monoclinic HfO2 [P21/c], As on Hf's site, net spin 0 μB at charge +1 and 1 μB at charge 0 / HISS (remark: one charge is never the lowest (negative U); the host also self-traps holes; such values missed their lab check) / vertical luminescence energy for valence-band hole capture, initial defect charge 0 1.06 eV / vertical excitation energy from the VBM to the defect level, initial charge state +1 5.95 eV